Computed values

1. rhombohedral CaCu2Al (R-3m, No. 166): WC ΔE_f -0.23 eV atom⁻¹
2. orthorhombic TiNbO4 (Cmmm, No. 65): DFT-PBEsol average volume per atom 11.0 Å^3/atom
3. tetragonal Ti2Pd2Cu2InAl (P-4m2, No. 115): DFT-r2SCAN DOS within ~0.2 eV of E_F 0.492 states/eV per atom
4. monoclinic Pd5Cd (P2/m, No. 10): DFT-r2SCAN average volume per atom 15.5 Å^3/atom